DFT results

adsorbed AlCl2 → adsorbed AlCl + adsorbed Cl on θ-CuAl2(101) with Al/Cu termination; rev-vdW-DF2; breaking Al-Cl bond distance at the TS: 2.88 Å; TS imaginary mode frequency with a frozen slab (absolute value): 61 cm-1; net Bader charge of the adsorbate at the transition state: -0.42 e; ΔZPE‡ (forward): -0.01 eV
Cl atom transfer from adsorbed Al(CH3)Cl to the Al-terminated Ni2Al3(10-11) surface, leaving Al(CH3)*; rev-vdW-DF2; breaking Al-Cl bond distance at the TS: 2.71 Å; TS imaginary mode frequency with a frozen slab (absolute value): 35 cm-1; net Bader charge of the adsorbate at the transition state: -0.46 e; ΔZPE‡ (forward): -0.01 eV
dissociation of adsorbed Al(CH3)2Cl into adsorbed Al(CH3)2 and Cl on CH3-precovered Al/Rh-terminated RhAl(110) (7.9 CH3/nm²), supercell area of 1.01 nm²; rev-vdW-DF2 (remark: the saddle has no imaginary mode on a rigid slab; the layer rearranges into a higher form than its reference, and a lower one may exist); breaking Al-Cl bond distance at the TS: 2.84 Å; net Bader charge of the adsorbate at the transition state: -0.15 e; ΔZPE‡ (forward): 0.02 eV
the reaction Al(CH3)2Cl* → Al(CH3)2* + Cl* on Al-terminated γ-TiAl(110) precovered with 4.4 N(CH3)2 per nm², 1.37 nm² cell; rev-vdW-DF2 (remark: the saddle has no imaginary mode on a rigid slab; the layer rearranges into a higher form than its reference, and a lower one may exist); breaking Al-Cl bond distance at the TS: 2.76 Å; net Bader charge of the adsorbate at the transition state: -0.24 e; ΔZPE‡ (forward): 0.05 eV